When gaseous CF2ClI (name: chlorodifluoroiodomethane) is calculated with ωB97X-D3(BJ), the centre-to-ligand C–F distance is 1.337 Å, the distance between C and Cl is 1.756 Å, the distance between C and I is 2.132 Å, the chlorine–carbon–fluorine angle is 109 degrees, the chlorine–carbon–iodine angle is 112 degrees and the angle F-C-F is 108 degrees.

When gaseous CF2Cl (name: chlorodifluoromethyl radical) is calculated with ωB97X-D3(BJ), the centre-to-ligand C–F distance is 1.322 Å, the distance between C and Cl is 1.721 Å, the chlorine–carbon–fluorine angle is 114 degrees and the angle F-C-F is 110 degrees.

When the C-F pair (interstitial C and F on Cu's site) in Cu (Fm-3m) (108-site supercell) is calculated with r2SCAN, the C–F distance in the lowest-energy configuration found is 3.44 Å.

We ran PBE0-D3(BJ) on gaseous CF4 and found that its r(C–F) is 1.32 Å.

We ran ωB97X-D3(BJ) on gaseous CF3Br (name: bromotrifluoromethane) and found that its centre-to-ligand C–F distance is 1.329 Å, its distance between C and Br is 1.923 Å, its bromine–carbon–fluorine angle is 110 degrees and its angle F-C-F is 109 degrees.

We ran ωB97X-D3(BJ) on the abstraction reaction WOF4 + CH3 → WOF3 + CH3F in the gas phase and found that its length of the newly formed C–F bond in the second product is 1.39 Å, its C-F Mayer BO (bond formed, product 2) is 0.86 and its Hirshfeld charge of the carbon atom in the second product is -0.01 e.

When gaseous CF is calculated with PBE0-D3(BJ), the C-F bond length (central atom to ligand) is 1.269 Å, the central C atomic charge from intrinsic atomic orbitals is 0.14 e and the QTAIM charge on the central C is 0.68 e.

When gaseous CF3⁺ (singlet, cation of: trifluoromethyl radical) is calculated with ωB97X-D3(BJ), the centre-to-ligand C–F distance is 1.235 Å and the angle F-C-F is 120 degrees.

When gaseous CFI2⁺ (singlet, cation of: fluorodiiodomethyl radical) is calculated with ωB97X-D3(BJ), the distance between C and F is 1.278 Å, the centre-to-ligand C–I distance is 1.997 Å, the fluorine–carbon–iodine angle is 117 degrees and the angle I-C-I is 125 degrees.

When the pre-reactive complex in the gas-phase reaction of MoOF4 with Si(OCH3)(OSiH3)3 to form MoO(OSi(OSiH3)3)F3 and CH3F (singlet; second reactant: a molecular model of a methoxy group; surface modeled: silica) is calculated with ωB97X-D3(BJ), the C–F distance (bond formed in the reaction) is 2.91 Å and the Mayer bond index of the C-F bond that the reaction creates is 0.00.

When gaseous CFCl2 (name: dichlorofluoromethyl radical) is calculated with ωB97X-D3(BJ), the distance between C and F is 1.328 Å, the centre-to-ligand C–Cl distance is 1.709 Å, the angle Cl-C-Cl is 118 degrees and the chlorine–carbon–fluorine angle is 114 degrees.

We ran ωB97X-D3(BJ) on gaseous FCN (name: cyanogen fluoride) and found that its distance between C and F is 1.266 Å, its distance between C and N is 1.149 Å and its fluorine–carbon–nitrogen angle is 180 degrees.